Simulation summary

## pyrochlore Cd₂Ru₂O₇
DFT (r2SCAN) results
electrons per atom (filled shells, Cd 4d): 9.9
band centre from the valence band top (filled shells, Cd 4d): -6.83 eV
electrons per atom (filled shells, Ru 4d): 5.5
band centre from the valence band top (filled shells, Ru 4d): -4.38 eV
electrons per atom (filled shells, O 2p): 4.9
band centre from the valence band top (filled shells, O 2p): -3.40 eV